Computed values

Within r2SCAN meta-GGA, layered perovskite Ca3Ti2O7 is found to have a mean Bader effective charge Q_B of Ca of 1.59 e, a mean Bader effective charge Q_B of Ti of 2.33 e and a mean Bader effective charge Q_B of O of -1.35 e.